We ran r2SCAN meta-GGA on a Zn atom (bonded to 4 O; to 5 O without the defect; 3.68 Å from the defect) at an O vacancy (charge +2; the missing O was bonded to 3 In and 1 Zn; nearest metals Zn at 2.1 Å, In at 2.4 Å, In at 2.5 Å, In at 3.0 Å and Zn at 3.7 Å) in amorphous In-Zn mixed oxide with a molar In-to-Zn ratio of 2:1 (remark: such values missed their lab check; a learned potential made the glass; includes a lasting rearrangement of the glass) and found that its quadrupole coupling C_Q of ⁶⁷Zn is -13.7 MHz and its field-gradient asymmetry η is 0.39.
When an In atom (bonded to 6 O; 3.75 Å from the defect) at an O vacancy with one H 2.2 Å away (charge -1; as H on metal; the missing O was bonded to 4 In; the metals nearest to the vacant site are In at 1.8 Å, In at 2.0 Å, In at 2.4 Å, In at 2.6 Å and In at 3.7 Å) in amorphous In-Ga-Zn oxide (In:Ga:Zn = 3:1:1) is calculated with r2SCAN meta-GGA (remark: such values missed their lab check, which had only other elements; a learned potential made the glass; it may ionize in a larger cell; metals trap two of the electrons, and in HSE06 such forms are almost never as stable as charge +1), the quadrupole coupling C_Q of ¹¹⁵In is 234 MHz and the field-gradient asymmetry η is 0.18.
When a surface Hf atom (bonded to 5 O and F, and to O of the adsorbate; 3.4 Å below the adsorbate-free surface's top heavy atom) beside intact adsorbed MoO2Cl2 on amorphous HfO₂ surface with F at an areal density of 6.7 atoms/nm² (coverage 0.84 per nm²) is calculated with HSE06 ΔSCF on r²SCAN+rVV10 geometries (remark: its lab check passed, but had no case like this; one small patch, and a learned potential made the glass; the surface is metastable, as it has a lower form; at best metastable, as a reacted form is lower; less sure for a transition metal in a compound), the core-level Hf 4f7/2 binding-energy shift (relative to the substrate's own line) is 0.52 eV.
We ran r²SCAN+rVV10 on one HCl molecule in a-SiCN:H with 21 at.% H (modeled as Si₄₆N₃₂C₂₆H₂₈) (at one cell's bottleneck, in a ring of 10 Si, 6 C and 4 N atoms, centred 1.77 Å from the nearest atom of the undisturbed glass, closest contact H to H 1.42 Å) (remark: the glass is a bond-switching model; for the intact gas, which may also react with the glass) and found that its length of the hop over the barrier is 4.9 Å, its largest net move of an atom of the glass in the hop over the barrier is 0.4 Å, its barrier of that single hop from its shallower side (at coarser settings) is 0.88 eV and its barrier of that single hop from its deeper side (at coarser settings) is 1.02 eV.